crystal & symmetry & functional & remark & result \\
\hline
orthorhombic LaTaO$_{4}$ & - & HSE06 & - & calculated E$_{g}$ (direct) 5.026 eV \\
cubic K$_{2}$BiRuO$_{6}$ & Fm-3m, #225 & SevenNet-0 (machine-learned potential) & without LO-TO splitting & ω$_{max}$(Γ) 666 cm⁻¹ \\
K2NiF4-type Rb$_{2}$ZnF$_{4}$ & - & r²SCAN & - & ε$_{s}$ 7 \\
half-Heusler LaPtBi & - & MACE-MPA-0 (machine-learned potential) & - & volume per atom 28 Å³ per atom \\